Computed values

When orthorhombic Mo5RuPtAl in Pmm2, #25 is calculated with PBEsol, the density of states within about 0.2 eV of the Fermi level is 0.609 states/eV per atom, the shear modulus (Hill average) is 120.8 GPa, the Young's modulus (Hill average) is 315.6 GPa, the Poisson's ratio (Hill average) is 0.306, the longitudinal speed of sound in a polycrystal is 6.203 km/s and the transverse speed of sound in a polycrystal is 3.282 km/s.

When hexagonal ScHf3Zr2 in P-62m, #189 is calculated with rev-vdW-DF2, the density of states within about 0.2 eV of the Fermi level is 0.677 states/eV per atom.

When AlB3As4 in R3m (at 20 GPa) is calculated with PBEsol, the density of states within about 0.2 eV of the Fermi level is 0.156 states/eV per atom.

We ran PBEsol on cubic MgAuIn in F-43m, #216 (using the MgPtIn cell parameters) and found that its density of states within about 0.2 eV of the Fermi level is 0.372 states/eV per atom and its mean Fermi velocity is 11.19 10⁵ m/s.

We ran HSE06 on monoclinic ordered Si2.5Ge1.5C in Cm, #8 and found that its density of states within about 0.2 eV of the Fermi level is 0.050 states/eV per atom.

We ran r2SCAN on cubic MgSc3O in Pm-3m, #221 (+4.5% shear, axes [110] and [001]) and found that its density of states within about 0.2 eV of the Fermi level is 0.530 states/eV per atom, its energy relative to the unstrained cell is 9.167 meV/atom and its shear stress is 3.590 GPa.

When tetragonal HfRu2B2 in I4/mmm, #139 (at 8 GPa) is calculated with LDA, the density of states within about 0.2 eV of the Fermi level is 0.572 states/eV per atom.

When orthorhombic Ti4ZnCoN2 in Amm2, #38 (+2.4% isotropic strain within the (010) plane) is calculated with r2SCAN, the density of states within about 0.2 eV of the Fermi level is 0.600 states/eV per atom, the energy relative to the unstrained cell is 17.34 meV/atom and the mean in-plane stress, positive in tension is 9.216 GPa.